Computed values

formula & space group & system & functional & remark & result \\
\hline
Rb$_2$Sr$_2$TeO$_6$ & C2/m, no. 12 & - & r²SCAN + spin-orbit coupling & - & magnitude of the valence-band spin splitting 0.00 meV; valence-band spin-splitting coefficient α 0.00 eV Å; spin-orbit-induced spin splitting in the conduction band 0.00 meV; conduction-band spin-splitting coefficient α 0.00 eV Å \\
La$_2$RuAl$_3$ & R$\bar{3}$m, no. 166 & - & r2SCAN & - & number of 5d electrons per lanthanum atom in filled states 2.3; band center ε_5d − E$_F$ of occupied La states -2.11 eV; number of 4f electrons per lanthanum atom in filled states 0.2; band center ε_4f − E$_F$ of occupied La states -1.24 eV; number of 4d electrons per ruthenium atom in filled states 7.4; band center ε_4d − E$_F$ of occupied Ru states -1.67 eV \\
CeFeBr$_6$ & P$\bar{3}$1m, no. 162 & - & r²SCAN+U+rVV10 & - & mean Bader atomic volume of cerium 18.6 Å^3; mean Bader atomic volume of iron 11.5 Å^3; mean Bader atomic volume of bromine 37.0 Å^3 \\
CaNb6Sn6 & P6/mmm & - & r2SCAN & - & average interband ε₂ between 800 and 2500 nm 39 \\
NaFeS$_2$ & C2/m, no. 12 & - & r²SCAN+rVV10 shifted to the HSE06 gap & - & n$_∞$ 2.36; optical dielectric constant 5.58; n(589 nm) 2.63; zero-frequency electronic birefringence Δn(0) 0.332; refractive-index anisotropy at 589 nm 0.445; absorption threshold for vertical transitions at α = 1 μm⁻¹ 2.66 eV \\
Rb$_2$ZnBiH & P2$_1$/m, no. 11 & - & r²SCAN + spin-orbit coupling & - & magnitude of the valence-band spin splitting 0.00 meV; valence-band spin-splitting coefficient α 0.00 eV Å; spin-orbit-induced spin splitting in the conduction band 0.00 meV; conduction-band spin-splitting coefficient α 0.00 eV Å \\
Sr$_2$NiAuP$_2$ & P$\bar{6}$m2, no. 187 & - & r2SCAN & - & bandgap calculated with spin–orbit coupling (SOC) 0.00 eV \\
C14H22N2Sn & Cmcm & - & r²SCAN+rVV10 & - & nearest-neighbour bond length d(H–C) 1.08 Å; nearest-neighbour bond length d(N–C) 1.38 Å; nearest-neighbour bond length d(N–Sn) 2.10 Å \\
Sr$_5$Ni$_2$Bi & I4/mcm, no. 140 & - & r2SCAN & metallic, and in good metals electrons carry most of the heat & ratio of bulk to shear moduli (K/G) 2.08; longitudinal acoustic velocity 3.12 km s⁻¹; transverse wave speed c$_T$ 1.69 km s⁻¹; Debye sound velocity v$_D$ 1.88 km s⁻¹; Debye temp. 174 K; κ$_L$,min 0.35 W/(m K) \\
LiGa(CO$_3$)$_2$ & R$\bar{3}$, no. 148 & - & r2SCAN & - & mean Bader atomic volume of lithium 3.2 Å^3; mean Bader atomic volume of gallium 6.9 Å^3; mean Bader atomic volume of carbon 2.8 Å^3; mean Bader atomic volume of oxygen 12.3 Å^3 \\
Ca2LaPt9 & R-3m & - & r2SCAN & - & CIE L* 83; a* value -1; b* 5; chroma C* 5 \\
Ca$_3$Au$_2$ & R$\bar{3}$, no. 148 & - & r2SCAN & metallic, and in good metals electrons carry most of the heat & ratio of bulk to shear moduli (K/G) 2.59; longitudinal acoustic velocity 3.19 km s⁻¹; transverse wave speed c$_T$ 1.61 km s⁻¹; Debye sound velocity v$_D$ 1.81 km s⁻¹; Debye temp. 178 K; κ$_L$,min 0.39 W/(m K) \\
Mg$_2$FeIr$_5$B$_2$ & P4/mbm, no. 127 & 193Ir Mössbauer resonance & r2SCAN & - & average Mössbauer isomer shift (IS) referenced to iridium metal -0.18 mm/s \\
Ti$_3$Pd$_4$P$_4$ & Pm, no. 6 & - & r2SCAN & - & electronic density of states at the Fermi level N(E$_F$) 0.19 per eV per atom \\
CdI2-type vanadium diiodide & - & - & r²SCAN+U+rVV10 & - & ratio of bulk to shear moduli (K/G) 1.67; longitudinal acoustic velocity 2.67 km s⁻¹; transverse wave speed c$_T$ 1.54 km s⁻¹; Debye sound velocity v$_D$ 1.71 km s⁻¹; Debye temp. 159 K; κ$_L$,min 0.31 W/(m K) \\
BaCuRu$_5$O$_{11}$ & P6$_3$mc, no. 186 & - & r2SCAN & - & mean atomic volume 11.5 Å3/atom \\
Tl$_2$CaPbO$_6$ & R3, no. 146 & - & r²SCAN shifted to the HSE06 gap & - & n$_∞$ 2.35; optical dielectric constant 5.51; n(589 nm) 2.70; zero-frequency electronic birefringence Δn(0) 0.083; refractive-index anisotropy at 589 nm 0.146; absorption threshold for vertical transitions at α = 1 μm⁻¹ 1.81 eV \\
(NO)(IF$_5$)(NO$_3$) & P$\bar{1}$, no. 2 & - & HSE06 & - & computed lowest direct bandgap 3.29 eV; bandgap calculated with spin–orbit coupling (SOC) 3.25 eV; computed smallest direct gap including spin–orbit coupling (SOC) 3.28 eV \\
NiV2O6 & P42/mnm & - & r²SCAN+U & - & splitting between the top valence band and the next same-spin band 0.00 eV \\
La2Al2Ge2C & C2/m & - & HSE06 & - & computed bandgap energy 0.00 eV \\
K$_2$BaGeSe$_4$ & I$\bar{4}$2m, no. 121 & - & r²SCAN+rVV10 & - & number of 3p electrons per potassium atom in filled states 6.0; potassium 3p band centre (filled states only, valence band top at zero) -13.20 eV; number of 5p electrons per barium atom in filled states 6.0; barium 5p band centre (filled states only, valence band top at zero) -12.51 eV; number of 4s electrons per germanium atom in filled states 1.3; germanium 4s band centre (filled states only, valence band top at zero) -8.76 eV \\
Rb$_3$YAc$_2$Se$_6$ & C2/m, no. 12 & - & r²SCAN+rVV10 & - & nearest-neighbour bond length d(Y–Se) 2.92 Å; nearest-neighbour bond length d(Ac–Se) 3.11 Å; nearest-neighbour bond length d(Rb–Se) 3.41 Å \\
LiCaGaF6 & P-31c & - & r2SCAN & - & basal-plane hole effective mass 34 m_0; hole mass parallel to the c-axis 14 m_0 \\
BaCuOsO$_5$ & C2/c, no. 15 & - & r2SCAN & - & mean atomic volume 13.7 Å3/atom \\